Simulation summary

According to DFT-HSE06, Cu1 Pa1 Te4 Tl1 (space group P21/m, #11) has a theoretical electronic band gap of 0.00 eV.